Computed values

monoclinic silane (SiH4) [P2_1/c, No. 14]
functional: r²SCAN+rVV10
net magnetic moment: 0.0 μB/atom

LuSeF [P21/m]
functional: r²SCANh
formation energy: -3.2 eV/atom

SrPb2WO6 [I4/m]
functional: r²SCANh
net magnetic moment: 0.0 μB/atom

UO2(OH)2 [P21/c]
functional: r²SCAN+rVV10
net magnetic moment: 0.0 μB/atom